Relaxed structures from a DFT study of an N vacancy near the interface of pseudomorphic Al0.25Ga0.75N on GaN(0001)

They can include metastable forms and reference structures, such as a clean host or a free molecule. Learned potentials proposed many of the starting structures, and made any amorphous part.

A reaction's end (Al20Ga140HN159, charge +2), relaxed in r2SCAN:
320
Lattice="12.7344 0 0 0 11.0283 0 0 0 25.7721" pbc="T T T"
N -0.001 1.832 0.735
N 3.186 1.839 0.671
N 6.366 1.84 0.709
N 9.548 1.837 0.665
N 1.576 4.586 0.749
N 4.769 4.593 0.716
N 7.949 4.597 0.707
N 11.135 4.597 0.734
N 3.18 7.347 0.716
N 0.002 7.351 0.67
N 6.364 7.353 0.664
N 9.542 7.357 0.704
N 1.595 10.101 0.707
N 4.773 10.107 0.709
N 7.957 10.11 0.707
N 11.14 10.102 0.708
Ga 12.713 3.666 1.244
Ga 1.614 0.906 1.31
Ga 4.777 0.917 1.326
Ga 7.957 0.919 1.326
Ga 11.12 0.908 1.315
Ga 3.189 3.664 1.325
Ga 6.363 3.673 1.334
Ga 9.527 3.664 1.315
Ga 1.585 6.443 1.325
Ga 4.783 6.437 1.326
Ga 7.947 6.438 1.324
Ga 11.138 6.459 1.308
Ga 0 9.188 1.324
Ga 3.189 9.187 1.333
Ga 6.367 9.185 1.325
Ga 9.541 9.193 1.331
N 1.633 0.888 3.275
N 4.78 0.922 3.289
N 7.966 0.928 3.288
N 11.132 0.908 3.282
N 3.198 3.672 3.309
N 6.365 3.673 3.293
N 9.533 3.673 3.281
N 1.597 6.447 3.309
N 4.783 6.433 3.29
N 7.956 6.436 3.287
N 11.133 6.485 3.273
N 0.005 9.19 3.289
N 3.198 9.184 3.293
N 6.37 9.192 3.288
N 9.541 9.203 3.289
N 0.034 3.694 3.421
Ga 0.029 1.659 3.904
Ga 3.203 1.827 3.932
Ga 6.373 1.837 3.926
Ga 9.547 1.837 3.935
Ga 4.8 4.604 3.924
Ga 7.934 4.603 3.925
Ga 1.692 4.651 3.943
Ga 10.994 4.712 3.902
Ga 3.211 7.364 3.925
Ga 6.37 7.361 3.929
Ga 9.522 7.384 3.926
Ga 12.733 7.366 3.931
Ga 1.613 10.076 3.926
Ga 4.786 10.112 3.925
Ga 7.952 10.12 3.927
Ga 11.133 10.088 3.925
H 12.523 3.567 4.41
N 6.368 1.841 5.881
N 9.558 1.841 5.883
N 0.016 1.852 5.859
N 3.175 1.851 5.882
N 4.768 4.602 5.88
N 7.962 4.6 5.879
N 11.162 4.601 5.857
N 0.008 7.337 5.881
N 3.185 7.341 5.88
N 6.369 7.356 5.882
N 9.555 7.354 5.879
N 1.595 10.109 5.88
N 4.772 10.112 5.881
N 7.961 10.113 5.881
N 11.152 10.108 5.879
Ga 1.602 0.911 6.537
Ga 4.787 0.918 6.532
Ga 7.958 0.918 6.529
Ga 11.135 0.913 6.532
Ga 3.215 3.667 6.533
Ga 6.375 3.671 6.533
Ga 9.541 3.671 6.532
Ga 4.788 6.44 6.534
Ga 7.959 6.44 6.53
Ga 11.138 6.446 6.536
Ga 1.6 6.46 6.532
Ga 0.006 9.196 6.533
Ga 3.188 9.197 6.534
Ga 6.371 9.195 6.528
Ga 9.549 9.195 6.53
Ga 12.702 3.658 6.587
N 1.592 0.918 8.474
N 4.774 0.922 8.474
N 7.962 0.923 8.475
N 11.149 0.922 8.472
N 0.007 3.68 8.486
N 3.174 3.683 8.46
N 6.367 3.678 8.477
N 9.556 3.679 8.472
N 1.593 6.42 8.46
N 4.779 6.435 8.475
N 7.961 6.435 8.475
N 11.143 6.433 8.474
N 0.003 9.187 8.474
N 3.184 9.188 8.477
N 6.369 9.194 8.475
N 9.553 9.193 8.477
Ga 0.003 1.82 9.137
Ga 3.185 1.832 9.123
Ga 6.37 1.837 9.127
Ga 9.551 1.838 9.124
Ga 1.601 4.6 9.144
Ga 4.782 4.603 9.125
Ga 7.96 4.6 9.125
Ga 11.128 4.607 9.137
Ga 3.194 7.352 9.125
Ga 6.372 7.358 9.124
Ga 9.547 7.356 9.127
Ga 12.73 7.353 9.123
Ga 1.593 10.105 9.129
Ga 4.78 10.11 9.126
Ga 7.959 10.113 9.125
Ga 11.144 10.108 9.126
N 0.002 1.837 11.073
N 3.183 1.842 11.062
N 6.368 1.836 11.071
N 9.553 1.839 11.066
N 1.595 4.597 11.075
N 4.771 4.596 11.067
N 7.963 4.597 11.07
N 11.143 4.596 11.073
N 3.182 7.348 11.067
N 9.553 7.35 11.071
N 0.003 7.351 11.062
N 6.368 7.353 11.066
N 1.59 10.112 11.072
N 4.777 10.111 11.071
N 7.958 10.111 11.071
N 11.147 10.112 11.07
Ga 1.596 0.92 11.724
Ga 4.775 0.92 11.72
Ga 7.961 0.92 11.721
Ga 11.14 0.919 11.724
Ga 0 3.676 11.717
Ga 3.187 3.674 11.726
Ga 6.368 3.676 11.709
Ga 9.549 3.673 11.723
Ga 1.591 6.437 11.726
Ga 4.778 6.435 11.72
Ga 7.958 6.435 11.721
Ga 11.145 6.437 11.723
Ga 0.001 9.189 11.721
Ga 3.185 9.191 11.71
Ga 6.368 9.19 11.72
Ga 9.551 9.191 11.71
N 6.366 3.677 13.648
N 3.183 9.189 13.648
N 9.551 9.191 13.649
N 1.623 0.937 13.673
N 4.743 0.937 13.671
N 7.99 0.938 13.672
N 11.112 0.937 13.673
N 3.183 3.64 13.674
N 9.551 3.641 13.673
N 0 3.676 13.652
N 1.561 6.45 13.674
N 4.805 6.451 13.671
N 7.928 6.451 13.672
N 11.174 6.451 13.673
N 0 9.153 13.672
N 6.367 9.155 13.672
Ga 0 1.838 14.299
Al 3.184 1.838 14.284
Ga 6.367 1.839 14.295
Al 9.551 1.838 14.284
Ga 1.591 4.595 14.3
Ga 4.776 4.595 14.297
Ga 7.958 4.595 14.296
Ga 11.142 4.595 14.298
Al 0 7.352 14.285
Ga 3.184 7.353 14.297
Al 6.367 7.352 14.281
Ga 9.55 7.353 14.296
Ga 1.592 10.108 14.296
Ga 4.775 10.109 14.295
Ga 7.959 10.109 14.295
Ga 11.142 10.108 14.297
N 3.182 1.838 16.174
N 9.551 1.838 16.174
N 0 1.874 16.25
N 6.366 1.873 16.247
N 4.805 4.577 16.248
N 7.927 4.576 16.248
N 11.173 4.577 16.25
N 0 7.352 16.175
N 3.182 7.387 16.248
N 6.366 7.351 16.172
N 9.55 7.387 16.248
N 1.622 10.091 16.248
N 4.743 10.091 16.247
N 7.989 10.091 16.247
N 11.111 10.091 16.249
N 1.56 4.577 16.25
Al 6.366 3.676 16.849
Al 3.183 9.19 16.85
Al 9.55 9.19 16.849
Ga 1.597 0.922 16.855
Ga 4.768 0.922 16.854
Ga 7.964 0.922 16.853
Ga 11.136 0.922 16.855
Al -0.001 3.676 16.852
Ga 3.183 3.668 16.855
Ga 9.55 3.668 16.855
Ga 1.585 6.436 16.856
Ga 4.781 6.436 16.854
Ga 7.952 6.436 16.853
Ga 11.148 6.436 16.855
Ga -0.001 9.183 16.855
Ga 6.366 9.183 16.852
N 6.365 3.676 18.741
N 12.732 3.675 18.745
N 3.181 9.189 18.742
N 9.549 9.189 18.741
N 1.623 0.938 18.813
N 4.74 0.938 18.811
N 7.99 0.938 18.81
N 11.109 0.938 18.812
N 3.181 3.637 18.813
N 9.55 3.638 18.812
N 1.557 6.45 18.813
N 4.806 6.451 18.81
N 7.924 6.451 18.81
N 11.174 6.451 18.813
N 6.365 9.152 18.808
N 12.733 9.151 18.812
Al 3.182 1.837 19.412
Ga 6.365 1.844 19.409
Al 9.549 1.837 19.411
Ga 12.733 1.844 19.414
Ga 1.584 4.591 19.414
Ga 4.779 4.591 19.411
Ga 7.951 4.591 19.41
Ga 11.146 4.591 19.414
Ga 3.182 7.357 19.411
Al 6.365 7.352 19.409
Ga 9.549 7.358 19.41
Al 12.733 7.351 19.412
Ga 1.596 10.105 19.411
Ga 4.768 10.105 19.409
Ga 7.962 10.105 19.408
Ga 11.135 10.105 19.41
N 3.181 1.838 21.306
N 9.549 1.837 21.304
N 12.733 7.35 21.306
N 6.364 7.351 21.301
N 6.364 1.875 21.371
N 12.733 1.876 21.38
N 1.555 4.574 21.38
N 4.804 4.575 21.374
N 7.923 4.575 21.373
N 11.174 4.575 21.379
N 3.18 7.388 21.374
N 9.549 7.389 21.373
N 1.623 10.09 21.375
N 4.74 10.089 21.371
N 7.989 10.09 21.37
N 11.108 10.089 21.373
Ga 1.597 0.921 21.968
Ga 4.768 0.921 21.966
Ga 7.961 0.921 21.964
Ga 11.133 0.92 21.966
Ga 3.182 3.668 21.969
Al 6.364 3.675 21.968
Ga 9.546 3.668 21.966
Al 12.731 3.675 21.976
Ga 1.584 6.435 21.969
Ga 4.78 6.436 21.967
Ga 7.949 6.436 21.964
Ga 11.145 6.437 21.967
Al 3.183 9.188 21.968
Ga 6.365 9.182 21.965
Al 9.547 9.19 21.966
Ga 12.732 9.182 21.965
N 1.625 0.937 23.939
N 4.738 0.938 23.93
N 7.991 0.939 23.928
N 11.106 0.937 23.936
N 3.178 3.636 23.941
N 9.546 3.636 23.936
N 6.362 3.675 23.867
N 12.73 3.674 23.887
N 1.555 6.448 23.941
N 4.807 6.452 23.933
N 7.919 6.453 23.928
N 11.174 6.453 23.938
N 6.364 9.15 23.928
N 12.732 9.147 23.93
N 3.183 9.186 23.868
N 9.547 9.191 23.864
Al 3.185 1.836 24.532
Ga 6.365 1.84 24.519
Al 9.545 1.835 24.529
Ga 12.732 1.83 24.515
Ga 1.589 4.593 24.521
Ga 4.778 4.594 24.522
Ga 7.947 4.595 24.517
Ga 11.133 4.597 24.514
Al -0.001 7.352 24.531
Ga 3.185 7.355 24.522
Al 6.364 7.353 24.53
Ga 9.541 7.359 24.515
Ga 1.595 10.1 24.517
Ga 4.772 10.106 24.52
Ga 7.957 10.108 24.518
Ga 11.135 10.101 24.517

A reaction's end (Al20Ga140HN159, charge +2), relaxed in r2SCAN:
320
Lattice="12.7344 0 0 0 11.0283 0 0 0 25.7721" pbc="T T T"
N 3.183 1.829 0.686
N 6.368 1.839 0.709
N 9.55 1.839 0.665
N 12.729 1.842 0.716
N 4.785 4.598 0.734
N 7.963 4.597 0.707
N 11.151 4.593 0.717
N 0.002 7.345 0.671
N 3.179 7.353 0.716
N 6.373 7.355 0.66
N 9.552 7.355 0.709
N 1.59 10.1 0.706
N 4.773 10.102 0.707
N 7.962 10.111 0.707
N 11.14 10.108 0.709
N 1.603 4.586 0.75
Ga 3.203 3.659 1.229
Ga 1.575 0.905 1.308
Ga 4.787 0.907 1.314
Ga 7.967 0.92 1.326
Ga 11.129 0.918 1.326
Ga 6.389 3.67 1.327
Ga 9.553 3.668 1.322
Ga 12.727 3.67 1.339
Ga 1.586 6.443 1.326
Ga 7.959 6.438 1.324
Ga 11.142 6.436 1.326
Ga 4.787 6.459 1.309
Ga 3.182 9.193 1.335
Ga 6.374 9.187 1.319
Ga 9.549 9.191 1.337
Ga 12.726 9.181 1.321
N 1.55 0.887 3.273
N 4.78 0.908 3.28
N 7.953 0.929 3.288
N 11.131 0.922 3.29
N 6.382 3.677 3.289
N 9.55 3.671 3.286
N 12.721 3.676 3.32
N 1.581 6.448 3.311
N 7.956 6.437 3.288
N 11.136 6.433 3.29
N 4.787 6.488 3.274
N 3.177 9.194 3.297
N 6.375 9.201 3.282
N 9.545 9.194 3.295
N 12.717 9.182 3.285
N 3.151 3.698 3.413
Ga 3.151 1.649 3.909
Ga 6.368 1.838 3.931
Ga 9.543 1.838 3.93
Ga 12.712 1.827 3.928
Ga 7.982 4.603 3.925
Ga 11.115 4.604 3.924
Ga 1.497 4.652 3.948
Ga 4.918 4.715 3.905
Ga 3.183 7.367 3.928
Ga 6.394 7.386 3.93
Ga 9.546 7.36 3.925
Ga 12.704 7.364 3.928
Ga 1.566 10.075 3.926
Ga 4.785 10.088 3.925
Ga 7.962 10.121 3.926
Ga 11.131 10.112 3.925
H 3.403 3.536 4.396
N 0.006 1.85 5.88
N 6.358 1.842 5.881
N 9.547 1.841 5.883
N 3.165 1.854 5.86
N 4.753 4.602 5.859
N 7.954 4.6 5.88
N 11.147 4.603 5.88
N 3.174 7.338 5.88
N 12.731 7.339 5.882
N 6.361 7.356 5.881
N 9.547 7.355 5.88
N 1.586 10.11 5.879
N 4.764 10.111 5.879
N 7.954 10.114 5.881
N 11.144 10.111 5.881
Ga 1.578 0.911 6.537
Ga 4.782 0.915 6.532
Ga 7.956 0.918 6.529
Ga 11.129 0.916 6.532
Ga 6.374 3.672 6.532
Ga 9.54 3.672 6.533
Ga 12.695 3.663 6.537
Ga 4.777 6.448 6.537
Ga 7.957 6.44 6.53
Ga 11.127 6.44 6.534
Ga 1.584 6.461 6.532
Ga 3.176 9.197 6.533
Ga 6.367 9.197 6.531
Ga 9.544 9.194 6.528
Ga 12.728 9.196 6.534
Ga 3.206 3.665 6.58
N 1.589 0.918 8.474
N 4.767 0.923 8.471
N 7.954 0.923 8.475
N 11.142 0.922 8.474
N 0.007 3.683 8.464
N 3.174 3.681 8.48
N 6.359 3.679 8.474
N 9.549 3.678 8.475
N 1.588 6.42 8.46
N 4.772 6.433 8.474
N 7.955 6.435 8.475
N 11.137 6.435 8.475
N 3.178 9.187 8.476
N 6.362 9.194 8.475
N 9.547 9.194 8.477
N 12.732 9.188 8.475
Ga 3.178 1.823 9.133
Ga 6.365 1.837 9.127
Ga 9.546 1.838 9.124
Ga 12.731 1.83 9.127
Ga 1.583 4.599 9.143
Ga 4.784 4.606 9.135
Ga 7.958 4.6 9.126
Ga 11.13 4.604 9.126
Ga 3.186 7.352 9.126
Ga 6.369 7.358 9.125
Ga 9.543 7.356 9.126
Ga 12.722 7.354 9.123
Ga 1.586 10.105 9.129
Ga 4.774 10.109 9.126
Ga 7.955 10.113 9.125
Ga 11.138 10.11 9.126
N 3.18 1.841 11.067
N 6.363 1.836 11.07
N 9.548 1.839 11.066
N 12.733 1.839 11.068
N 1.591 4.597 11.075
N 4.768 4.596 11.072
N 7.958 4.597 11.07
N 11.14 4.596 11.067
N 3.178 7.348 11.067
N 9.548 7.35 11.072
N 0 7.351 11.062
N 6.363 7.353 11.066
N 1.587 10.112 11.072
N 4.773 10.112 11.07
N 7.954 10.111 11.071
N 11.143 10.111 11.071
Ga 1.589 0.92 11.724
Ga 4.773 0.919 11.723
Ga 7.958 0.92 11.721
Ga 11.137 0.92 11.72
Ga 3.182 3.674 11.727
Ga 6.366 3.675 11.712
Ga 9.547 3.674 11.72
Ga 12.729 3.676 11.715
Ga 1.587 6.436 11.726
Ga 4.774 6.437 11.723
Ga 7.955 6.435 11.721
Ga 11.141 6.435 11.72
Ga 3.181 9.191 11.71
Ga 6.365 9.19 11.721
Ga 9.547 9.191 11.709
Ga 12.731 9.189 11.721
N 6.364 3.676 13.65
N 3.181 9.189 13.649
N 9.549 9.191 13.649
N 1.62 0.937 13.673
N 4.741 0.937 13.673
N 7.987 0.938 13.672
N 11.11 0.937 13.671
N 3.181 3.64 13.674
N 9.549 3.641 13.671
N 12.732 3.676 13.651
N 1.559 6.45 13.674
N 4.803 6.451 13.672
N 7.926 6.451 13.672
N 11.172 6.451 13.671
N 6.364 9.155 13.672
N 12.732 9.153 13.672
Al 3.181 1.838 14.285
Ga 6.365 1.839 14.297
Al 9.549 1.838 14.282
Ga 12.732 1.838 14.298
Ga 1.589 4.595 14.299
Ga 4.774 4.595 14.298
Ga 7.957 4.595 14.296
Ga 11.14 4.595 14.297
Ga 3.182 7.353 14.298
Al 6.365 7.353 14.283
Ga 9.549 7.353 14.295
Al 12.732 7.352 14.284
Ga 1.59 10.108 14.297
Ga 4.773 10.109 14.297
Ga 7.957 10.109 14.295
Ga 11.14 10.109 14.295
N 3.182 1.838 16.175
N 9.55 1.838 16.172
N -0.001 1.874 16.249
N 6.365 1.874 16.248
N 4.804 4.577 16.25
N 7.926 4.577 16.248
N 11.172 4.577 16.248
N -0.001 7.352 16.174
N 3.182 7.387 16.25
N 6.365 7.352 16.173
N 9.55 7.387 16.247
N 1.621 10.091 16.248
N 4.742 10.091 16.248
N 7.988 10.091 16.247
N 11.111 10.091 16.247
N 1.56 4.577 16.25
Al 9.549 9.19 16.848
Ga 1.597 0.922 16.856
Ga 4.768 0.922 16.855
Ga 7.964 0.923 16.853
Ga 11.135 0.922 16.853
Ga 3.182 3.668 16.856
Al 6.366 3.676 16.85
Ga 9.549 3.668 16.853
Al 12.733 3.676 16.851
Ga 1.584 6.436 16.856
Ga 4.78 6.436 16.855
Ga 7.951 6.436 16.853
Ga 11.147 6.436 16.854
Al 3.182 9.19 16.851
Ga 6.366 9.183 16.853
Ga 12.733 9.182 16.854
N 0 3.676 18.744
N 6.365 3.676 18.743
N 3.182 9.189 18.743
N 9.55 9.19 18.739
N 1.624 0.938 18.813
N 4.741 0.938 18.812
N 7.991 0.938 18.81
N 11.109 0.938 18.81
N 3.183 3.637 18.814
N 9.55 3.638 18.81
N 1.558 6.45 18.813
N 4.807 6.451 18.813
N 7.925 6.451 18.81
N 11.175 6.451 18.811
N -0.001 9.151 18.811
N 6.366 9.151 18.81
Ga -0.001 1.844 19.412
Al 3.183 1.837 19.414
Ga 6.367 1.844 19.411
Al 9.55 1.838 19.409
Ga 1.586 4.59 19.414
Ga 4.78 4.591 19.413
Ga 7.953 4.591 19.41
Ga 11.148 4.591 19.411
Al -0.001 7.351 19.411
Ga 3.183 7.357 19.412
Al 6.367 7.351 19.41
Ga 9.55 7.358 19.409
Ga 1.596 10.105 19.412
Ga 4.769 10.105 19.41
Ga 7.964 10.105 19.408
Ga 11.136 10.105 19.409
N 3.183 1.838 21.309
N 9.551 1.837 21.302
N 0.001 7.35 21.305
N 6.367 7.351 21.303
N 0 1.876 21.376
N 6.367 1.875 21.374
N 1.56 4.574 21.38
N 4.807 4.575 21.379
N 7.926 4.575 21.373
N 11.177 4.575 21.375
N 3.183 7.388 21.376
N 9.552 7.389 21.371
N 1.624 10.089 21.375
N 4.742 10.089 21.373
N 7.992 10.09 21.37
N 11.11 10.089 21.371
Ga 1.596 0.92 21.968
Ga 4.77 0.92 21.966
Ga 7.966 0.921 21.964
Ga 11.135 0.921 21.966
Al 0 3.675 21.973
Ga 3.184 3.667 21.972
Al 6.369 3.675 21.969
Ga 9.552 3.667 21.966
Ga 1.585 6.435 21.969
Ga 4.782 6.437 21.967
Ga 7.954 6.436 21.964
Ga 11.148 6.436 21.967
Al 3.183 9.189 21.968
Ga 6.368 9.183 21.964
Al 9.55 9.189 21.967
Ga 12.732 9.181 21.966
N 1.625 0.936 23.938
N 4.741 0.936 23.935
N 7.995 0.939 23.928
N 11.108 0.938 23.931
N 9.554 3.635 23.931
N 0.003 3.676 23.877
N 6.369 3.676 23.872
N 1.557 6.448 23.941
N 4.811 6.453 23.938
N 7.926 6.453 23.928
N 11.177 6.451 23.933
N 12.732 9.146 23.931
N 3.183 9.187 23.867
N 6.369 9.15 23.927
N 9.551 9.19 23.865
N 3.186 3.634 23.952
Al 3.184 1.827 24.527
Ga 6.371 1.838 24.517
Al 9.551 1.837 24.53
Ga 12.729 1.839 24.52
Ga 1.586 4.593 24.522
Ga 4.788 4.596 24.514
Ga 7.962 4.595 24.517
Ga 11.144 4.594 24.522
Al 12.731 7.35 24.533
Ga 3.182 7.356 24.52
Al 6.374 7.354 24.526
Ga 9.551 7.357 24.52
Ga 1.592 10.1 24.516
Ga 4.774 10.101 24.516
Ga 7.965 10.108 24.518
Ga 11.137 10.106 24.52

A reaction's end (Al20Ga140HN159, charge +2), relaxed in r2SCAN:
320
Lattice="12.7344 0 0 0 11.0283 0 0 0 25.7721" pbc="T T T"
N 0.001 1.846 0.719
N 3.181 1.843 0.673
N 6.368 1.841 0.709
N 9.548 1.84 0.664
N 4.776 4.591 0.716
N 7.956 4.595 0.708
N 11.143 4.59 0.715
N 3.188 7.359 0.735
N 6.369 7.357 0.659
N 9.545 7.359 0.703
N 12.726 7.358 0.685
N 1.593 10.112 0.711
N 4.776 10.113 0.708
N 7.959 10.11 0.707
N 11.135 10.114 0.707
N 1.589 4.609 0.75
Ga 1.584 6.458 1.23
Ga 1.596 0.924 1.327
Ga 4.776 0.925 1.322
Ga 7.963 0.921 1.325
Ga 11.13 0.926 1.322
Ga 3.192 3.668 1.326
Ga 6.373 3.672 1.337
Ga 9.543 3.666 1.325
Ga 12.725 3.674 1.339
Ga 4.801 6.429 1.31
Ga 7.952 6.435 1.318
Ga 11.122 6.429 1.307
Ga 3.188 9.211 1.328
Ga 6.37 9.188 1.323
Ga 9.545 9.194 1.335
Ga 12.727 9.208 1.313
N 1.593 0.91 3.292
N 4.779 0.921 3.286
N 7.96 0.918 3.288
N 11.134 0.923 3.286
N 3.192 3.659 3.31
N 6.369 3.671 3.297
N 9.549 3.669 3.289
N 12.728 3.663 3.32
N 4.821 6.415 3.274
N 7.956 6.424 3.281
N 11.098 6.415 3.272
N 3.192 9.203 3.29
N 6.369 9.185 3.287
N 9.548 9.187 3.294
N 12.725 9.204 3.28
N 1.598 6.394 3.412
Ga 3.191 1.808 3.928
Ga 6.374 1.835 3.926
Ga 9.542 1.837 3.93
Ga 12.727 1.808 3.924
Ga 1.596 4.482 3.946
Ga 4.793 4.585 3.928
Ga 7.959 4.59 3.925
Ga 11.124 4.584 3.928
Ga 3.351 7.412 3.907
Ga 6.399 7.355 3.93
Ga 9.515 7.354 3.926
Ga 12.554 7.424 3.909
Ga 1.591 10.105 3.931
Ga 4.797 10.125 3.925
Ga 7.957 10.113 3.925
Ga 11.12 10.128 3.925
H 1.564 6.679 4.398
N 0.01 1.839 5.88
N 3.173 1.841 5.881
N 6.364 1.835 5.881
N 9.553 1.834 5.883
N 4.761 4.595 5.88
N 7.959 4.594 5.881
N 11.156 4.595 5.88
N 0.006 7.329 5.859
N 3.177 7.33 5.861
N 6.365 7.35 5.881
N 9.553 7.348 5.879
N 1.591 10.101 5.881
N 4.77 10.105 5.879
N 7.958 10.107 5.88
N 11.148 10.103 5.879
Ga 1.591 0.908 6.534
Ga 4.784 0.914 6.533
Ga 7.958 0.914 6.528
Ga 11.133 0.913 6.533
Ga 3.209 3.655 6.532
Ga 6.375 3.666 6.531
Ga 9.542 3.665 6.532
Ga 12.704 3.651 6.535
Ga 4.788 6.428 6.537
Ga 7.959 6.43 6.532
Ga 11.128 6.428 6.537
Ga 0 9.197 6.533
Ga 3.184 9.196 6.533
Ga 6.37 9.19 6.529
Ga 9.546 9.189 6.529
Ga 1.594 6.458 6.581
N 1.591 0.911 8.474
N 4.772 0.918 8.474
N 7.958 0.918 8.475
N 11.145 0.917 8.474
N 0.01 3.679 8.463
N 3.172 3.679 8.46
N 6.364 3.674 8.476
N 9.553 3.674 8.474
N 1.591 6.422 8.481
N 4.774 6.431 8.474
N 7.959 6.431 8.476
N 11.142 6.431 8.474
N 0.001 9.182 8.472
N 3.182 9.182 8.475
N 6.366 9.189 8.475
N 9.551 9.188 8.476
Ga 0.001 1.825 9.126
Ga 3.181 1.827 9.123
Ga 6.368 1.833 9.126
Ga 9.548 1.835 9.124
Ga 1.592 4.586 9.143
Ga 4.779 4.597 9.125
Ga 7.959 4.594 9.126
Ga 11.135 4.597 9.126
Ga 3.198 7.353 9.136
Ga 6.371 7.354 9.125
Ga 9.545 7.352 9.127
Ga 12.719 7.354 9.134
Ga 1.59 10.103 9.129
Ga 4.779 10.107 9.126
Ga 7.957 10.11 9.125
Ga 11.14 10.107 9.126
N 0 1.837 11.067
N 3.182 1.839 11.062
N 6.366 1.833 11.071
N 9.551 1.836 11.066
N 1.593 4.594 11.075
N 4.769 4.594 11.067
N 7.961 4.595 11.07
N 11.143 4.594 11.067
N 0.001 7.349 11.068
N 3.181 7.346 11.073
N 9.551 7.347 11.071
N 6.365 7.35 11.066
N 1.589 10.109 11.071
N 4.775 10.109 11.07
N 7.956 10.108 11.071
N 11.146 10.108 11.07
Ga 1.593 0.919 11.721
Ga 4.774 0.918 11.72
Ga 7.96 0.918 11.72
Ga 11.139 0.918 11.72
Ga 3.185 3.671 11.726
Ga 6.367 3.673 11.709
Ga 9.549 3.672 11.72
Ga 12.731 3.673 11.715
Ga 1.589 6.433 11.728
Ga 4.778 6.431 11.723
Ga 7.957 6.432 11.721
Ga 11.141 6.432 11.723
Ga -0.001 9.188 11.724
Ga 3.183 9.19 11.713
Ga 6.367 9.187 11.721
Ga 9.55 9.189 11.71
N 6.365 3.676 13.648
N 9.55 9.19 13.649
N 1.622 0.936 13.671
N 4.742 0.936 13.671
N 7.989 0.937 13.672
N 11.112 0.936 13.671
N 3.182 3.639 13.674
N 9.55 3.64 13.671
N -0.001 3.675 13.651
N 1.56 6.45 13.675
N 4.805 6.45 13.672
N 11.173 6.45 13.673
N 7.927 6.45 13.672
N -0.001 9.153 13.673
N 3.182 9.189 13.65
N 6.365 9.154 13.672
Ga -0.001 1.837 14.298
Al 3.183 1.837 14.284
Ga 6.366 1.838 14.295
Al 9.55 1.837 14.281
Ga 1.59 4.594 14.3
Ga 4.775 4.594 14.298
Ga 7.957 4.594 14.295
Ga 11.141 4.594 14.298
Ga 3.183 7.352 14.299
Al 6.366 7.352 14.283
Ga 9.55 7.352 14.296
Al 12.733 7.351 14.285
Ga 1.591 10.108 14.297
Ga 4.774 10.108 14.296
Ga 7.958 10.109 14.295
Ga 11.141 10.108 14.296
N 3.182 1.838 16.174
N 9.55 1.838 16.172
N -0.001 1.874 16.249
N 6.365 1.874 16.247
N 4.804 4.577 16.249
N 7.927 4.577 16.247
N 11.173 4.577 16.249
N -0.001 7.352 16.175
N 3.182 7.388 16.25
N 6.365 7.352 16.173
N 9.55 7.388 16.248
N 1.621 10.092 16.249
N 4.743 10.091 16.248
N 7.989 10.091 16.247
N 11.111 10.091 16.248
N 1.56 4.577 16.25
Al 6.366 3.676 16.849
Al 9.55 9.19 16.849
Ga 1.597 0.923 16.855
Ga 4.768 0.923 16.854
Ga 7.964 0.923 16.852
Ga 11.135 0.923 16.854
Al -0.001 3.676 16.852
Ga 3.182 3.669 16.856
Ga 9.549 3.669 16.853
Ga 1.584 6.437 16.857
Ga 4.78 6.437 16.855
Ga 7.951 6.437 16.853
Ga 11.148 6.437 16.855
Ga -0.001 9.183 16.855
Al 3.182 9.191 16.851
Ga 6.366 9.183 16.853
N -0.001 3.678 18.744
N 6.365 3.677 18.741
N 3.182 9.191 18.744
N 9.55 9.191 18.741
N 1.623 0.939 18.813
N 4.74 0.939 18.811
N 7.991 0.94 18.808
N 11.109 0.939 18.811
N 3.181 3.639 18.813
N 9.55 3.639 18.81
N 1.557 6.453 18.814
N 4.806 6.453 18.812
N 7.925 6.453 18.81
N 11.175 6.453 18.813
N -0.001 9.152 18.813
N 6.365 9.153 18.81
Al 3.182 1.839 19.412
Ga 6.366 1.845 19.409
Al 9.549 1.839 19.409
Ga 12.733 1.846 19.412
Ga 1.585 4.593 19.414
Ga 4.779 4.593 19.412
Ga 7.952 4.593 19.409
Ga 11.147 4.593 19.412
Al -0.001 7.353 19.413
Ga 3.182 7.359 19.413
Al 6.366 7.353 19.41
Ga 9.549 7.36 19.41
Ga 1.596 10.107 19.412
Ga 4.768 10.107 19.41
Ga 7.963 10.107 19.408
Ga 11.136 10.107 19.41
N 3.182 1.841 21.306
N 9.55 1.84 21.301
N 0 7.353 21.309
N 6.365 7.353 21.302
N -0.001 1.879 21.375
N 6.366 1.877 21.371
N 1.558 4.58 21.38
N 4.806 4.578 21.376
N 7.925 4.577 21.371
N 11.175 4.578 21.376
N 3.181 7.391 21.379
N 9.55 7.391 21.372
N 1.623 10.093 21.376
N 4.74 10.092 21.373
N 7.99 10.092 21.369
N 11.109 10.093 21.373
Ga 1.596 0.926 21.968
Ga 4.769 0.925 21.966
Ga 7.964 0.924 21.965
Ga 11.134 0.925 21.966
Ga 3.182 3.671 21.97
Al 6.366 3.677 21.968
Ga 9.548 3.67 21.965
Al 12.733 3.678 21.973
Ga 1.584 6.439 21.972
Ga 4.781 6.438 21.967
Ga 7.951 6.437 21.963
Ga 11.146 6.438 21.967
Al 3.183 9.193 21.97
Ga 6.367 9.186 21.964
Al 9.548 9.193 21.966
Ga 12.732 9.187 21.967
N 1.625 0.942 23.935
N 4.739 0.943 23.932
N 7.992 0.942 23.928
N 11.107 0.944 23.931
N 3.179 3.639 23.942
N 9.549 3.638 23.93
N 0.001 3.679 23.878
N 6.365 3.678 23.867
N 4.809 6.455 23.937
N 7.922 6.454 23.927
N 11.175 6.455 23.937
N 3.183 9.193 23.873
N 6.366 9.153 23.927
N 9.548 9.194 23.864
N 12.731 9.153 23.936
N 1.555 6.457 23.952
Al 3.183 1.839 24.535
Ga 6.368 1.843 24.52
Al 9.547 1.84 24.53
Ga 12.732 1.842 24.523
Ga 1.587 4.592 24.523
Ga 4.781 4.592 24.521
Ga 7.954 4.595 24.519
Ga 11.141 4.592 24.52
Ga 3.19 7.363 24.515
Al 6.37 7.357 24.526
Ga 9.543 7.361 24.514
Al 12.725 7.359 24.526
Ga 1.593 10.112 24.518
Ga 4.776 10.113 24.517
Ga 7.96 10.111 24.519
Ga 11.132 10.113 24.517
